Computed values

At the LDA level, trigonal HfZr2S6 (space group No. 164) (biaxially strained by -1.5% in the (0001) plane) shows a volume per atom of 17.7 Å³ per atom.

At the PBEsol level, hexagonal ScNbN2Br2 (space group No. 187) shows a volume per atom of 17.8 Å³ per atom.

According to PBE+D3(BJ), trigonal Al2AsSb (space group No. 156) (-1% strain applied along the [0001] axis) has a volume per atom of 25.6 Å³ per atom.

According to PBEsol, Cd3Ga5 (space group Pmm2) has a volume per atom of 19.2 Å³ per atom.

According to MACE-MPA-0 (machine-learned potential), RhIr3O8 (space group Cmmm) (+2% biaxial strain in the (001) plane) has a volume per atom of 11.3 Å³ per atom.

At the PBE+U level, orthorhombic Ba5Ti4VO15 (space group No. 65) shows a volume per atom of 12.9 Å³ per atom.

At the PET-MAD-S 1.6 (machine-learned potential) level, GaVC2 (space group P3m1) (+1.2% biaxial strain in the (0001) plane) shows a volume per atom of 12.1 Å³ per atom.

According to PBEsol, tetragonal CdPbAs2 (space group No. 115) (under 4 GPa pressure) has a volume per atom of 27.4 Å³ per atom.